DFT results

## orthorhombic Ta2InSe2S2(100) (Imm2), thickness t = 8.5 Å
TM results
theoretical band gap: 0.00 eV

## monoclinic ordered Ba2SeI0.5Br0.5 (P2/m)
DFT-HSE06 results
density of states within about 0.4 eV of the Fermi level: 0.421 states/eV per atom

## monoclinic ordered PbS0.25Te0.75 (C2/m)
rSCAN results
theoretical smallest direct gap: 0.999 eV

## tetragonal Ba4CaZn (P4/mmm)
HISS results
volume: 52.7 Å³/atom